Computed values

When an isolated Rh adatom at an Cu-alloyed B-type step edge on Rh(111) (Cu in alternate edge sites) is calculated with transition-state theory on r2SCAN+rVV10 with PBEsol's prefactor (remark: this method missed its lab check on barriers; the adatom is metastable, as it's lower once it enters or rearranges the surface; the slab's magnetism may be an artefact; the added element's arrangement is assumed; the prefactor is assumed, and may be tenfold off), the interlayer mass-transport rate per path, exchange mechanism, downward, at 25 °C is 9.5e+10 s⁻¹.
When a single Ir adatom at a close-packed step on Ir(100) is calculated with transition-state theory on PBEsol with r2SCAN+rVV10's prefactor (remark: the same calculation in r2SCAN+rVV10 missed its lab check on barriers; the prefactor is assumed, and may be tenfold off), the interlayer mass-transport rate per path, exchange mechanism, downward, at 25 °C is 3.2e-10 s⁻¹, the interlayer mass-transport rate per path, exchange mechanism, downward, at 100 °C is 7.5e-06 s⁻¹, the interlayer mass-transport rate per path, exchange mechanism, downward, at 250 °C is 0.73 s⁻¹ and the interlayer mass-transport rate per path, exchange mechanism, downward, at 400 °C is 420 s⁻¹.
When an isolated Cu adatom at an W-alloyed B-type step edge on Cu(111) (W in alternate edge sites) is calculated with transition-state theory on r2SCAN+rVV10 with PBEsol's prefactor (remark: this method missed its lab check on barriers; the added element's arrangement is assumed; the prefactor is assumed, and may be tenfold off; only a scale, as the barrier is under 3 kT), the interlayer mass-transport rate per path, exchange mechanism, downward, at 25 °C is 1.9e+12 s⁻¹, the interlayer mass-transport rate per path, exchange mechanism, downward, at 100 °C is 1.9e+12 s⁻¹, the interlayer mass-transport rate per path, exchange mechanism, downward, at 250 °C is 1.9e+12 s⁻¹ and the interlayer mass-transport rate per path, exchange mechanism, downward, at 400 °C is 1.9e+12 s⁻¹.
When a single Au atom adsorbed at an A-type, square-microfaceted step of Co(0001) is calculated with transition-state theory on RPBE (remark: the same calculation in r2SCAN+rVV10 missed its lab check on barriers; the prefactor is assumed, and may be tenfold off), the interlayer mass-transport rate per path, exchange mechanism, downward, at 25 °C is 71 s⁻¹, the interlayer mass-transport rate per path, exchange mechanism, downward, at 100 °C is 7600 s⁻¹, the interlayer mass-transport rate per path, exchange mechanism, downward, at 250 °C is 1.6e+06 s⁻¹ and the interlayer mass-transport rate per path, exchange mechanism, downward, at 400 °C is 3e+07 s⁻¹.